Computed values

PET-OMat-S (machine-learned potential) gives a neutral nickel-on-palladium antisite defect in PtPdNi₂Si₄ (#6) (32-atom cell, from the pure elements) a formation energy of 0.00 eV.
DFT (r2SCAN) predicts that a neutral missing strontium atom in fluorite-type strontium chloride (#225) (24-atom cell, Sr-rich) has a formation energy of 11.06 eV.
DFT-PBEsol gives a neutral missing gallium atom (next to 3 As and 1 Sb) in Ga₄PAs₂Sb (#6) (under -2.4% of biaxial strain in the (001) plane (on the ordered crystal's own axes), 32-atom cell, from the pure elements) (remark: doubtful: it includes the strain energy of another functional's geometry) a formation energy of 2.69 eV.
PBEsol+D3(BJ) predicts that a neutral bismuth-on-antimony antisite defect in a sheet of Bi₄Sb₂Te₉ (30-atom cell, from the pure elements) (remark: doubtful: it includes the strain energy of another functional's geometry) has a formation energy of -0.29 eV.
optB88-vdW gives a neutral missing titanium atom in TiPt₂Se₆ (#164) (36-atom cell, from the pure elements) (remark: doubtful: it includes the strain energy of another functional's geometry) a formation energy of 4.49 eV.
PBE+D3(BJ) predicts that a neutral selenium-on-sulfur antisite defect (next to 3 In) in InGa₃Se₂S₂ (#156) (32-atom cell, from the pure elements) has a formation energy of 0.36 eV.
DFT (LDA) gives a neutral arsenic-on-aluminum antisite defect (site 2 of 5) in ordered AlP₀.₂As₀.₈ (#160) (40-atom cell, from the pure elements) (remark: doubtful: it includes the strain energy of another functional's geometry) a formation energy of 2.28 eV.
optB88-vdW gives a neutral antimony-on-tellurium antisite defect (next to 2 Bi and 1 Sb) in a sheet of BiSbSTe₂ (20-atom cell, from the pure elements) (remark: doubtful: it includes the strain energy of another functional's geometry) a formation energy of 1.36 eV.
DFT (LDA) gives a neutral Ge vacancy (next to 4 Ge) in Ge2Si3 (C2/m) (30-atom cell, Si-rich) (remark: doubtful: it includes the strain energy of another functional's geometry) a formation energy of 2.49 eV.
MACE-MPA-0 (machine-learned potential) gives a neutral zinc self-interstitial in ordered Cd₀.₅Zn₀.₅O (#156) (36-atom cell, from the pure elements) a formation energy of 1.09 eV.
MACE-MPA-0 (machine-learned potential) gives a neutral missing oxygen atom in CuBiOTe (#129) (32-atom cell, from the pure elements) (remark: doubtful) a formation energy of 3.09 eV.
PBE+D3(BJ) predicts that a neutral Se vacancy in TiSnS3Se (P3m1) (24-atom cell, from the pure elements) has a formation energy of 1.16 eV.
PET-OMat-S (machine-learned potential) predicts that a neutral W vacancy (site 2 of 4) in W4SSe7 (Pm) (24-atom cell, from the pure elements) (remark: doubtful: it includes the strain energy of another functional's geometry) has a formation energy of 4.74 eV.
r2SCAN+D3(BJ)+SOC gives a neutral missing carbon atom (site 2 of 2) in tin carbide (SnC) (#186) (under +0.8% of biaxial strain in the (0001) plane, 32-atom cell, C-rich) (remark: doubtful) a formation energy of 0.69 eV.
DFT-PBEsol predicts that a neutral missing zinc atom (site 1 of 3) in Mg₂CdZn₃Te₆ (#156) (36-atom cell, from the pure elements) (remark: doubtful) has a formation energy of 2.58 eV.
vdW-DF2 gives a neutral S-on-Mo antisite in 2H-MoS2 (P63/mmc) (under +1% of biaxial strain in the (0001) plane, 24-atom cell, S-rich) (remark: doubtful: it includes the strain energy of another functional's geometry) a formation energy of 3.43 eV.
DFT-PBEsol gives a neutral indium-on-scandium antisite defect in ScAl₂InO₆ (#146) (40-atom cell, from the pure elements) a formation energy of 5.07 eV.
DFT-PBEsol gives a neutral In-on-Li antisite in InLiO (P4/mmm) (24-atom cell, from the pure elements) a formation energy of 1.41 eV.
r2SCAN+D3(BJ) predicts that a neutral Se vacancy (site 2 of 3) in Bi2Sb2Se3Te3 (Cm) (30-atom cell, from the pure elements) has a formation energy of 2.19 eV.
DFT-PBE predicts that a neutral missing nitrogen atom (site 6 of 6) in Y₂Sc₃InN₆ (#6) (36-atom cell, from the pure elements) has a formation energy of 2.88 eV.
SevenNet-l3i5+D3(BJ) (machine-learned potential) gives a neutral missing arsenic atom in ordered AlAs₀.₅Sb₀.₅ (#160) (28-atom cell, from the pure elements) a formation energy of 2.85 eV.
MACE-MPA-0 (machine-learned potential) gives a neutral Ga vacancy (site 1 of 6) in Ga6P2AsSb3 (Pm) (24-atom cell, from the pure elements) a formation energy of 1.28 eV.
PBE+D3(BJ) predicts that a neutral aluminum-on-indium antisite defect (site 2 of 2) in In₂Ga₃AlN₆ (#156) (36-atom cell, from the pure elements) (remark: doubtful: it includes the strain energy of another functional's geometry) has a formation energy of -3.80 eV.
DFT-PBE predicts that a neutral Ge vacancy (next to 2 Ge and 2 Si) in Si5Ge4Sn (Imm2) (50-atom cell, from the pure elements) has a formation energy of 2.79 eV.
DFT-PBEsol gives a neutral Si vacancy in ThSi2 (I41/amd) (30-atom cell, Th-rich) a formation energy of -0.52 eV.
DFT-PBEsol gives a neutral missing indium atom in In₂MnFeO₆ (#187) (30-atom cell, from the pure elements) a formation energy of 3.56 eV.
DFT-PBEsol predicts that a neutral missing antimony atom (site 2 of 3) in BiSb₃Te₆ (#8) (30-atom cell, from the pure elements) has a formation energy of 1.16 eV.
revPBE gives a neutral missing hafnium atom in a sheet of hafnium disulfide (HfS₂) (36-atom cell, S-rich) (remark: doubtful: it includes the strain energy of another functional's geometry) a formation energy of 2.59 eV.
LAK predicts that neutral oxygen in an interstitial position in ordered Cs₀.₅K₀.₅Br (#166) (28-atom cell, from the pure elements) (remark: doubtful: it includes the strain energy of another functional's geometry) has a formation energy of 0.87 eV.
RPBE predicts that a neutral vacancy in silicon (Si) (54-atom cell, from the pure elements) (remark: doubtful: it includes the strain energy of another functional's geometry) has a formation energy of 3.29 eV. Experiment gives Si (Fd-3m) a vacancy formation energy of 3.6 eV (EPR).
DFT (LDA) predicts that a neutral selenium-on-sulfur antisite defect in In₂Ga₂SSe₃ (#156) (under +1% of biaxial strain in the (0001) plane (on the ordered crystal's own axes), 32-atom cell, from the pure elements) (remark: doubtful: it includes the strain energy of another functional's geometry) has a formation energy of 0.10 eV.
PET-OMat-S (machine-learned potential) predicts that neutral hydrogen in an interstitial position in cubic spinel cadmium indate (28-atom cell, from the pure elements) has a formation energy of 0.50 eV.